ZnSn2O5 [Cmcm, orthorhombic], (001) face, 10.3 Å thick film by revTPSS => calculated band-gap energy 1.00 eV
Al4P2AsSb [Cm, monoclinic], (010) face, 8.1 Å thick film by PET-OMAD-S (machine-learned potential) => surface energy σ 0.74 J/m2
Ga4Se3S [P3m1, trigonal], Hg-for-Ga substitution (Hg_{Ga}) (site 1 of 4), 1 out of 16 by PBE+D3(BJ) (remark: doubtful) => substitution energy 1.36 eV
BiCu [P63/mmc, hexagonal] by r2SCAN meta-GGA => electronic density of states near the Fermi level (within about 0.2 eV) 0.393 states/eV per atom, average Fermi velocity 8.788 10⁵ m/s